WIn6O12 in R-3, under biaxial strain of +1.6% in the (10-10) plane by DD-RSH-CAM -> calculated energy gap 4.25 eV